DFT results

## IrO2 (P42/mnm), dissolved Cr, rich limits set by the pure elements or spontaneous vacancies, ignoring other compounds
optB86b-vdW on r2SCAN geometries results
remark: the same calculation in r2SCAN missed its lab check
Q (V_Ir mechanism, equilibrium, Ir-rich, from the most stable site): 7.30 eV
Q (V_Ir mechanism, equilibrium, O-rich, from the most stable site): 4.46 eV

## pristine W(110), one impact of a neutral 25 eV Kr atom, arriving at 90° to the surface plane, directed at a point 0.1 Å from the highest tungsten atom, line of approach 0.10 Å from top W and 1.48 Å from W 2.1 Å down from the top, target at 0 K, depths beneath the host's outermost atom, negative toward the vacuum
r2SCAN molecular dynamics results
remark: one trajectory, not a mean
kinetic energy (KE) of the substrate atoms at a simulation time of 1.3 fs: 0.00 eV
kinetic energy (KE) of the substrate atoms at a simulation time of 9.8 fs: 0.00 eV
kinetic energy (KE) of the substrate atoms at a simulation time of 18.4 fs: 0.00 eV
kinetic energy (KE) of the substrate atoms at a simulation time of 27 fs: 0.00 eV
kinetic energy (KE) of the substrate atoms at a simulation time of 36.2 fs: 0.35 eV
kinetic energy (KE) of the substrate atoms at a simulation time of 42.6 fs: 5.15 eV

## monoclinic Ga₂O₃, H at an interstitial site next to a Fe-on-Ga substitution, most stable configuration of each charge state
HSE06 results
remark: the pair may not be bound; the supercell may bias an open shell's anisotropy; not checked against measurements
thermodynamic transition level ε(+2/+1) relative to the valence band maximum at a hydrostatic volumetric strain of -1.5%: 0.347 eV
thermodynamic transition level ε(+2/+1) relative to the valence band maximum at a hydrostatic volumetric strain of +1.5%: 0.281 eV
thermodynamic transition level ε(+2/+1) relative to the valence band maximum under -2% biaxial strain in the (001) plane: 0.425 eV
thermodynamic transition level ε(+2/+1) relative to the valence band maximum under +2% biaxial strain in the (001) plane: 0.138 eV
thermodynamic transition level ε(+2/+1) relative to the valence band maximum, uniaxial stress along [100] giving -1% strain: 0.299 eV
thermodynamic transition level ε(+2/+1) relative to the valence band maximum, uniaxial stress along [100] giving +1% strain: 0.326 eV

## interstitial H near the interface of SiO2 on Si(001), 0.4 Å into the amorphous SiO2 from interface 1, bonded to 1 O at charge +1, bonded to 1 Si at charge -1
TASK results
remark: one site in one model; shallow levels aren't counted; its rebonding leaves an atom further out short of a bond
charge state of lowest formation energy with E_F at the silicon valence band edge: 1 e
stable charge state at the Si CBM: -1 e

## 4H-SiC (No. 186), Ru-on-Si substitution, 4H polytype, charge -1, spin 1/2, on the hexagonal site of Si, about Cs symmetry, nucleus: Si with 4 C at 1.87 to 1.90 Å, 3.09 Å from the atom with the most spin, mean of 2 alike
DD-PBE0 on HSE06 geometries results
remark: the isotropic part lacks core polarization
²⁹Si isotropic hyperfine coupling constant: -10.2 MHz
²⁹Si dipolar hyperfine coupling T (A∥ = a_iso + 2T): -0.71 MHz

## hydroxylated m-HfO₂(-111) slab, 2.3 OH nm⁻² terminal and 2.3 OH nm⁻² bridging, after exchanging 4.6 OH per nm² for Cl, one impact of a neutral 25 eV Ar atom, incident along the surface normal, on a trajectory passing 0.71 Å from the Cl atom 1.5 Å above the top and 0.86 Å from the Hf atom 0.8 Å below the top, substrate at 0 K
r2SCAN results
remark: not checked against measurements; an atom too slow to escape was removed all the same; one trajectory, not a mean
E(relaxed slab) + E(departed species at rest) − E(initial slab) − E(free projectile): 5.21 eV

## amorphous Ga-Zn-O with Ga:Zn = 2:1, O atom (neighbours Ga at 1.83 Å (which has 4 O), Ga at 1.86 Å (4 O), Zn at 1.89 Å (4 O)), quenched, defect-free, sample ID 5, 1 eV broadening applied, energy calibrant: measured ZnO peak
r2SCAN with a full core hole results
remark: not checked against measurements; a learned potential made the glass
O K-edge XAS peak cross-section (1st of 3 peaks): 1.33 Mb
O K-edge XANES peak height (absolute cross section, 2nd of 3 peaks): 1.28 Mb
σ_peak (O K-edge XAS, peak 3 of 3): 0.46 Mb

## alpha-quartz SiO₂, Li at an interstitial site next to a Hf-on-Si substitution, charge +1, atom: O with 1 Si at 1.63 Å, 1 Hf at 1.97 Å and 1 Li at 1.98 Å, 2.0 Å from the defect
r2SCAN results
net Bader charge on O in the ground state: -1.47 e
shift in the QTAIM atomic charge of O from its value in the defect-free crystal: 0.15 e

## Br/Si(100)-(2×1) (two Br per dimer, one on each atom), one impact of a neutral 25 eV F atom, normal-incidence trajectory, lateral offset 0.93 Å from Br (2.1 Å above top) and 0.70 Å from Si (at top), T = 0 K
r2SCAN+rVV10 on r2SCAN geometries results
remark: not checked against measurements; a longer run might end differently; one trajectory, not a mean
net reaction energy of the F impact, relaxed slab with F and all ejecta at rest, against the untouched slab and free projectile: -3.33 eV

## amorphous In-Ga-O with In:Ga = 1:2, O atom (bonded to 1 In and 2 Ga; 3.12 Å from the defect) at interstitial H (charge -1; as H on metal; nearest metals Ga at 1.6 Å, In at 2.1 Å, Ga at 2.8 Å, Ga at 2.8 Å and Ga at 2.8 Å)
r2SCAN results
remark: such values missed their lab check; a learned potential made the glass; usually not the lowest form at this charge; the sign means little, as η is near 1
¹⁷O quadrupole coupling constant (C_Q): -3.85 MHz
electric-field-gradient (EFG) asymmetry η: 0.90

## 3 H added to a Ga vacancy near the interface of a-Al₂O₃ deposited on a-InGaZnO₄, z = 2.2 Å into amorphous InGaZnO₄, with z = 0 at interface 1
HSE06 results
remark: one site in one model; a metastable level; the glass itself may hold the carrier; the passivant doesn't stay bonded at the defect; the defect moves or rebonds away from this site; includes a wider rearrangement of the stack; its depth differs with its charge; this method missed its lab check
+1/0 trap level above the valence band edge of amorphous InGaZnO₄: 0.77 eV

## cubic AuAl₂ (No. 225), Na in solid solution, chemical potentials bounded by the elemental phases or spontaneous vacancy formation, competing compounds not considered
RPBE on r2SCAN geometries results
remark: the same calculation in r2SCAN missed its lab check
Q (V_Al mechanism, equilibrium, Au-rich, from the most stable site): 1.48 eV
Q (V_Al mechanism, equilibrium, Al-rich, from the most stable site): 2.11 eV

## single molybdenum adatom at an A-type step, with its square microfacet, on Pd(111)
transition-state theory on PBEsol results
remark: the same calculation in r2SCAN+rVV10 missed its lab check on barriers; the adatom is metastable, as it's lower once it enters or rearranges the surface; functionals disagree on its spin
hop-over (roll-over) step-descent rate per path at 25 °C: 2.4e-09 s⁻¹
hop-over (roll-over) step-descent rate per path at 100 °C: 4.6e-05 s⁻¹
hop-over (roll-over) step-descent rate per path at 250 °C: 3.4 s⁻¹
hop-over (roll-over) step-descent rate per path at 400 °C: 1700 s⁻¹

## hydrogenated amorphous SiC with 42 atomic percent hydrogen (simulated as Si₄₀C₄₄H₆₀), reaction Si-Si + H2S → Si-SH + H-Si of one molecule with one Si-Si bond, at a 2.47 Å bond chosen as representative, where the Si under attack is bound to 3 C and 1 Si and the departing Si to 3 C and 1 Si, the latter's back bonds at 101°, 110° and 119° to the bond
r2SCAN+rVV10 results
remark: the glass is a bond-switching model
zero-point contribution to the precursor-state energy (referenced to the gas-phase molecule and pristine glass): 0.11 eV
ZPE correction to the barrier measured from the separated reactants (free gas and empty glass): 0.02 eV
ΔE_ZPE for the reaction (starting from the free gas and the empty glass): 0.12 eV

## RuO₄* → RuO₃* + O* on Ru(10-15) already carrying 8.9 × 10¹⁴ CO/cm², slab area 1.35 × 10⁻¹⁴ cm² per cell
RPBE//rev-vdW-DF2 results
remark: the layer rearranges into a higher form than its reference, and a lower one may exist; the barrier may be too high, as the path starts above the reactants' lowest state; the search may have missed a lower arrangement of the layer; the saddle is mainly another motion than the bond's breaking
activation energy from the adsorbed reactant: 0.71 eV

## ordered In₀.₅Ga₀.₅As, PKA on the Ga sublattice, CuAu-ordered zinc-blende lattice, recoiling atom coordinated by 4 As, 144-atom supercell at 0 K, launched along [-0.75 1 0.93] (65° from the nearest bonded neighbour), 2.0 Å impact parameter on the In atom 3.6 Å ahead
r2SCAN molecular dynamics results
maximum kinetic energy of any atom other than the PKA at a recoil energy of 6.91 eV: 1.9 eV
maximum kinetic energy of any atom other than the PKA at a recoil energy of 7.57 eV: 0.2 eV
maximum kinetic energy of any atom other than the PKA at a recoil energy of 8.29 eV: 0.4 eV

## a free-standing (001) film of 6 cation layers cut from θ (C2/m) Al2O3, indexed on a 11.8 × 2.9 × 5.6 Å cell, 2×1 cell, with 1 H2O taken up on each face per 34 Å² cell
r2SCAN on r2SCAN+rVV10 geometries results
remark: the same calculation in r2SCAN+rVV10 missed its lab check
[E(slab + n H₂O) − E(bare slab) − n E(H₂O)]/n: -2.652 eV

## amorphous In2O3, O atom (bonded to 3 In; 3.01 Å from the defect) at an O vacancy (charge +2; the missing O was bonded to 3 In; nearest metals In at 2.2 Å, In at 2.4 Å, In at 2.6 Å, In at 3.0 Å and In at 3.4 Å)
LAK on r2SCAN geometries results
remark: such values missed their lab check; a learned potential made the glass
¹⁷O quadrupole coupling constant (C_Q): 4.79 MHz

## Wulff-shaped particle of α-PbO2-type (Pbcn) GeO2, at a water chemical potential of -1.0 eV relative to the isolated molecule at 0 K, considering bulk and surface energies only
LDA on r2SCAN+rVV10 geometries results
remark: the same calculation in r2SCAN+rVV10 missed its lab check; rough under about 2 nm
equivalent sphere diameter below which it is more stable than the rutile (P42/mnm) phase (at that phase's density): 1.5 nm

## polar o-phase (Pca21) Hf₀.₅Zr₀.₅O₂ (111) film with 5 layers of metal ions and vacuum on both sides, polar direction c, Hf/Zr/Hf/Zr plane sequence, each surface loses 4 O per 45 Å² cell and gains 2 F per O lost
r2SCAN on r2SCAN+rVV10 geometries results
remark: not checked against measurements; includes the effect of the field from its faces' net charge
slab excess energy over the bulk crystal and isolated HF and H₂O at 0 K, divided by the combined area of both faces: -1.189 J/m²
E_form referenced to monoclinic P21/c bulk and free molecular HF and H₂O at 0 K: -282.2 meV per cation

## fluorite CaF₂, Hf interstitial migration, path: the lowest for long-range travel, charge +2
PBEsol results
remark: a rival form or path lies close; the supercell may bias an open shell's anisotropy; not checked against measurements
minimum ∂E_m/∂ε_biax over orientations, (001) plane, tensile strain positive: -150 meV/%
dE_m/dε for in-plane biaxial strain, (001) plane (ε > 0 in tension, max. over orientations): -53 meV/%
smallest signed change in migration barrier per unit tensile strain over all orientations, uniaxial stress along [110]: -93 meV/%
largest (most positive) strain coefficient of the migration energy among orientations, under uniaxial tension along [110]: 65 meV/%

## Hf (P63/mmc), B trapped at a vacancy, vacancies in equilibrium, under 1 bar each of B2H6 and H2, if no compound forms
RPBE on rescaled r2SCAN geometries results
remark: not checked against measurements; a site further from the vacancy may bind it more
log10 of the boron solubility (atoms per host atom) at 100 °C: -16.4
log10 of the boron solubility (atoms per host atom) at 400 °C: -6.5

## Co(CH₂CHCH₂)(CO)₃* → Co(CH₂CHCH₂)(CO)₂* + CO* over CoSi(100) terminated by Co and Si, CH₂CHCH₂ precoverage 2.6 nm⁻², slab area 1.56 × 10⁻¹⁴ cm² per cell
harmonic transition-state theory on r2SCAN+rVV10//rev-vdW-DF2 results
remark: the same calculation in rev-vdW-DF2 missed its lab check on clean surfaces' barriers; the barrier may be too high, as the path starts above the reactants' lowest state; the slab's lower magnetic state isn't used; may be too fast, as any rise to the separated fragments isn't counted
log10 k_f(200 °C) in s⁻¹: 2.8
log10 k_f(300 °C) in s⁻¹: 4.7
log10 k_f(400 °C) in s⁻¹: 6.1

## hafnon (HfSiO₄), La-on-Hf substitution next to an Al-on-Si substitution, charge -1, spin 1/2, about C1 symmetry, nucleus: O with 1 Si at 1.64 Å and 2 Hf at 2.14 to 2.28 Å, 2.37 Å from the atom with the most spin
r2SCAN on HSE06 geometries results
¹⁷O C_Q: 2.35 MHz
net unpaired spin inside the atomic Voronoi polyhedron: 0.167 electrons

## reaction Mo(Cp)* → Mo(cyclo[CCHCHCHCH])* + H* on Si-terminated Mo5Si3(110)
harmonic transition-state theory on RPBE//rev-vdW-DF2 results
log10 k_f(200 °C) in s⁻¹: -4.1
log10 k_f(300 °C) in s⁻¹: -1.2
log10 k_f(400 °C) in s⁻¹: 0.8
log10 of the reverse rate constant in s⁻¹ at 300 °C, per site at unit coverages: 6.5

## substitutional Pd on the W site in amorphous W₃₆Si₁₄N₅₀, mean across local environments, one per site
r2SCAN results
remark: not checked against measurements; a learned potential made the glass; only 2 sites gave a value; sites were chosen for an easy hop of the host's atom
migration energy for exchange with a neighbouring W vacancy: 0.98 eV

## Mo monomer on bare InP(110), adsorbate–surface reactions permitted
PBEsol results
remark: the same calculation in r2SCAN+rVV10 missed its lab check; an atom lies within the surface; it reacts with the surface, and a lower structure may well be missing
adsorption energy relative to the isolated gas-phase atom (positive = exothermic): 5.11 eV

## amorphous oxide with a metal composition of In:Ga:Zn = 5:1:6, Zn atom (bonded to 4 O; 3.09 Å from the defect) at an O vacancy (charge +2; the missing O was bonded to 2 In and 2 Zn; nearest metals Zn at 2.1 Å, In at 2.2 Å, In at 2.6 Å, Zn at 2.8 Å and Zn at 3.1 Å)
r2SCAN results
remark: not checked against measurements; a learned potential made the glass; without the cell's charged background, about 0.2 eV higher per unit of positive charge; with the core hole its sign may differ
initial-state Zn 1s core-level shift (CLS) from the mean Zn binding energy in the defect-free film: 0.27 eV
initial-state Zn 1s core-level binding energy shift relative to the same atom in the defect-free structure: 0.28 eV

## reaction Rh(CH₂CHCH₂)(CO)₂(g) + 21/4 O₂(g) → Rh(cr) + 5 CO₂(g) + 5/2 H₂O(g)
rev-vdW-DF2 results
remark: this method missed its lab check, putting depositions too far uphill
reaction energy (electronic): -23.22 eV
free energy change of the reaction at 200 °C, 1 bar of each gas: -23.45 eV
free energy change of the reaction at 300 °C, 1 bar of each gas: -23.54 eV
free energy change of the reaction at 400 °C, 1 bar of each gas: -23.62 eV

## reaction MoHCp(CO)3* → MoCp(CO)3* + H* on Mo(110) precovered with 1.7 (Cp) per nm², slab area 1.75 × 10⁻¹⁴ cm² per cell
rev-vdW-DF2 results
Mo-H bond length in the transition state (breaking bond): 2.04 angstrom
imaginary frequency of the transition state (magnitude, rigid slab): 215 cm-1
total net Bader charge of the adsorbed species in the TS geometry: -2.98 e
ΔZPE‡ (forward): -0.03 eV

## lone Au adatom on 3% biaxially compressed Al(111)
transition-state theory on r2SCAN+rVV10 results
remark: not checked against measurements; the prefactor is assumed, and may be tenfold off
adatom-surface atom exchange rate per path at 25 °C: 250 s⁻¹
adatom-surface atom exchange rate per path at 100 °C: 23000 s⁻¹
adatom-surface atom exchange rate per path at 250 °C: 3.8e+06 s⁻¹
adatom-surface atom exchange rate per path at 400 °C: 6.5e+07 s⁻¹

## amorphous In-Zn oxide (In:Zn = 2:1), Zn atom (bonded to 4 O; 3.54 Å from the defect) at an O vacancy (charge 0; the missing O was bonded to 1 In and 2 Zn; nearest metals Zn at 1.7 Å, In at 1.8 Å, Zn at 2.4 Å, In at 3.5 Å and In at 3.5 Å)
r2SCAN results
remark: such values missed their lab check; a learned potential made the glass; includes a lasting rearrangement of the glass
⁶⁷Zn quadrupolar coupling constant C_Q: 16.7 MHz
electric-field-gradient (EFG) asymmetry η: 0.69